aluminum gallium nitride (AlGaN2) (space group P-4m2), (100) surface, 14.1-Å-thick slab / r²SCAN / computed Eg^dir 2.740 eV
tin carbide (SnC) (space group P6_3mc), neutral V(Sn) (site 4 of 4), 48-site supercell / r2SCAN+D3(BJ)-ATM / maximum spin magnetic moment on a single atom 0.627 Bohr magnetons
GaSb, (10-10) film, about 11 Å thick, with P for the outermost Sb / GGA-PBE / CBM depth below vacuum 4.49 eV
ZnPbNP (space group P3m1), (11-20) surface, 5.7 Å film / rVV10 (remark: doubtful) / DOS near EF (about ±0.2 eV) 0.274 states/eV per atom
Sr2GaSbO6 (space group I4/m), neutral Sb vacancy, 40-atom cell, from the pure elements / GGA-PBEsol / energy of formation 12.03 eV
ramsdellite MnO2 (space group Pnma), (100) surface, 18.1-Å-thick slab / HSEsol (remark: not the ground state; doubtful: the step to a band edge, which was taken from another method's bands, may not hold here) / valence band maximum below the vacuum level 8.61 eV
chalcopyrite InGaP2 (space group I-42d), (110) surface, 8.0 Å film / HSE06@PBE / valence band maximum below the vacuum level 5.69 eV
CoNiSi2 (space group Pmm2), (110) surface, 6.5 Å film / DFT-LDA / WF 4.97 eV
Ga2SeTe (space group P3m1), neutral Ga(Te) (site 1 of 2), 32-atom supercell, referenced to the pure elements / DFT-LDA (remark: doubtful: it includes the strain energy of another functional's geometry) / energy of formation 2.02 eV
zinc-blende SeZn (space group F-43m), (110) surface, 12.0-Å-thick slab / r²SCAN (remark: doubtful: it includes the strain energy of another functional's geometry) / specific surface energy 0.42 J/m^2 [experiment: surface energy 0.6 J/m² ((110) face, fracture energy, fracture experiments)]
CGeSi4 (space group P3m1), neutral V(Ge), 24-site supercell / GGA-PBEsol (remark: doubtful) / DOS near EF (about ±0.4 eV) 0.236 states/eV per atom
Hf2Zr2CN3 (space group Cmmm) / PBE+SOC / computed band-gap energy 0.00 eV
AsBrCr (space group R3m) / WC / maximum spin magnetic moment on a single atom 2.322 Bohr magnetons
TaWGe2Si2 (space group C2/m), (100) surface, 12.3 Å film / GGA-PBE / specific surface energy 1.70 J/m^2
Au, (111)-oriented slab, ≈7-Å-thick layer / GGA-PBEsol / cell length a 2.886 Å / mean NN distance 2.883 Å / separation of the outermost nuclei along the surface normal 4.705 Å
GeSi3W2 (space group Amm2), (010) surface, 9.1-Å-thick slab / PET-OMAD-S (machine-learned potential) / specific surface energy 2.07 J/m^2